compound  space group  system  functional  calculated bandgap [eV]  experiment
Ta<sub>2</sub>NbN<sub>3</sub>  P-6  -  rSCAN  0.00  -
TiSnO<sub>4</sub>  P2<sub>1</sub>/c  -  GGA-PBEsol  1.88  -
TlI  Cmcm  -  HSE06@PBE  2.53  band gap 2.8 eV
NbSeTe  P63mc  -  DFT-LDA  0.00  -
CdHgTe<sub>2</sub>  P-4m2  -  HSE  0.59  -
MgSn<sub>3</sub>O<sub>4</sub>  I4mm  -  HSE06@PBE  1.94  -
YAl<sub>3</sub>N<sub>4</sub>  P3m1  (11-20) slab, thickness t = 8.2 Å  HSE  3.15  -
IrSbTe  Pca2<sub>1</sub>  -  HSE06@PBE  1.10  -